Simulation summary

At the revTPSS level, BaRuCuGe2 (I-4m2, #119) shows a near-Fermi-level density of states (DOS, window half-width ≈ 0.2 eV) of 0.592 states/eV per atom.

At the GGA-PBEsol level, Zr3NbC4 (Cmmm, #65) shows a near-Fermi-level density of states (DOS, window half-width ≈ 0.2 eV) of 0.244 states/eV per atom.

At the HSE level, TaCuGe2 (P4/nmm, #129) shows a near-Fermi-level density of states (DOS, window half-width ≈ 0.2 eV) of 0.243 states/eV per atom, a Voigt–Reuss–Hill shear modulus of 84.60 GPa, a Young's modulus (Voigt–Reuss–Hill average) of 215.5 GPa, a c11 of 259.6 GPa, a c12 of 130.2 GPa and a c13 of 107.5 GPa.

According to rev-vdW-DF2, LaRh2Zn3 (P6/mmm, #191) has a near-Fermi-level density of states (DOS, window half-width ≈ 0.2 eV) of 0.476 states/eV per atom.

According to GGA-PBEsol, Hf2Zr3N4 (P-3m1, #164) has a near-Fermi-level density of states (DOS, window half-width ≈ 0.2 eV) of 0.543 states/eV per atom.

According to HSE, HfZrRu2Sb2 (P-4m2, #115) has a near-Fermi-level density of states (DOS, window half-width ≈ 0.2 eV) of 1.009 states/eV per atom.

According to optB86b-vdW, CaHfPt2Sn (I-4m2, #119) has a near-Fermi-level density of states (DOS, window half-width ≈ 0.2 eV) of 0.625 states/eV per atom.

At the WC level, Sr2RuCuSi2 (P-4m2) shows a near-Fermi-level density of states (DOS, window half-width ≈ 0.2 eV) of 0.553 states/eV per atom.

According to GGA-PBEsol, CrC (Fm-3m) has a near-Fermi-level density of states (DOS, window half-width ≈ 0.2 eV) of 1.092 states/eV per atom, an average v_F of 2.759 10⁵ m/s, a spin polarisation in the vicinity of the Fermi level of 38.66 % and a maximum spin magnetic moment on a single atom of 0.707 μB.

At the DFT-LDA level, CuAg2Pd (I4/mmm) shows a near-Fermi-level density of states (DOS, window half-width ≈ 0.2 eV) of 0.295 states/eV per atom.

At the GGA-PBEsol level, SrAg2Al3 (P6/mmm, #191) shows a near-Fermi-level density of states (DOS, window half-width ≈ 0.2 eV) of 0.298 states/eV per atom, a Voigt–Reuss–Hill shear modulus of 49.45 GPa, a Young's modulus (Voigt–Reuss–Hill average) of 122.1 GPa, a c11 of 131.0 GPa, a c12 of 39.98 GPa and a c13 of 47.53 GPa.

According to v2-sregTM, Sc2MnOs2Sn (P-3m1, #164) has a near-Fermi-level density of states (DOS, window half-width ≈ 0.2 eV) of 0.261 states/eV per atom, a spin polarisation in the vicinity of the Fermi level of -32.63 % and a maximum spin magnetic moment on a single atom of 3.228 μB.

According to HSE, Cu2HfAs2 (P-3m1, #164) has a near-Fermi-level density of states (DOS, window half-width ≈ 0.2 eV) of 0.087 states/eV per atom.

At the WC level, Sc3Ni2Zn (P4/mmm, #123) shows a near-Fermi-level density of states (DOS, window half-width ≈ 0.2 eV) of 0.660 states/eV per atom.

According to AM05, Al5Si (P-62m, #189) has a near-Fermi-level density of states (DOS, window half-width ≈ 0.2 eV) of 0.450 states/eV per atom.

According to LDA+U, SmIr2Sn2 (I4/mmm, #139) has a near-Fermi-level density of states (DOS, window half-width ≈ 0.2 eV) of 0.408 states/eV per atom, a spin polarisation in the vicinity of the Fermi level of 14.83 % and a maximum spin magnetic moment on a single atom of 5.725 μB.

According to r2SCAN-L, YCd2 (P6/mmm, #191) has a near-Fermi-level density of states (DOS, window half-width ≈ 0.2 eV) of 0.708 states/eV per atom and an average v_F of 5.320 10⁵ m/s.

According to GGA-PBEsol, CaAu2Si2 (I4/mmm, #139) has a near-Fermi-level density of states (DOS, window half-width ≈ 0.2 eV) of 0.276 states/eV per atom.

According to r²SCAN, AlB2-type ScB2 (P6/mmm, #191) ((0001)-plane biaxial strain: +1.6%) has a near-Fermi-level density of states (DOS, window half-width ≈ 0.2 eV) of 0.276 states/eV per atom, an average v_F of 6.268 10⁵ m/s, a strain energy E_s of 7.757 meV/atom and an average in-plane normal stress (+ tensile, − compressive) of 8.265 GPa.

At the r²SCAN level, Y2ZrIr3 (P-3m1, #164) shows a near-Fermi-level density of states (DOS, window half-width ≈ 0.2 eV) of 0.593 states/eV per atom, a polarization-averaged intraband plasma energy of 5.096 eV, a Drude ħω_p (ab-plane component) of 5.170 eV, an ω_p ∥ c of 4.944 eV, a (ρλ)_avg over directions of 12.14 10⁻¹⁶ Ω m² and an in-plane ρλ product of 11.66 10⁻¹⁶ Ω m².

According to HSE, InGaAl2N3As (Pm, #6) has a near-Fermi-level density of states (DOS, window half-width ≈ 0.2 eV) of 0.057 states/eV per atom.

At the DFT-LDA level, Rh2Ga2Ge (P-3m1, #164) (in the Co2Ga2Ge lattice) shows a near-Fermi-level density of states (DOS, window half-width ≈ 0.2 eV) of 0.378 states/eV per atom.

At the r²SCAN level, AlB3N3As (R3m, #160) shows a near-Fermi-level density of states (DOS, window half-width ≈ 0.2 eV) of 0.100 states/eV per atom.

At the PBEsol+D3(BJ) level, BaAu2GaGe (I-4m2, #119) shows a near-Fermi-level density of states (DOS, window half-width ≈ 0.2 eV) of 0.447 states/eV per atom.